Computed values

1. CsSmS₂ (R3̄m, No. 166): r2SCAN+rVV10 average Bader volume of Cs 35.8 Å³, average Bader volume of Sm 18.1 Å³, average Bader volume of S 32.9 Å³
2. Hf₄GaC₂As (P6̄m2, No. 187): r²SCAN ratio of absorption cross-section to particle volume for a small sphere suspended in water at wavelengths of 400 to 700 nm 16 μm²/μm³, ratio of absorption cross-section to particle volume for a small sphere suspended in water at wavelengths of 700 to 1350 nm 5.8 μm²/μm³